Computed values

We ran PBE on niobium stannide (#221) (remark: doubtful: the cell is unstable against strain in DFT) and found that its elastic stiffness coefficient c<sub>11</sub> is 121.0 GPa, its elastic stiffness coefficient c<sub>12</sub> is 179.0 GPa and its elastic stiffness coefficient c<sub>44</sub> is 83.19 GPa.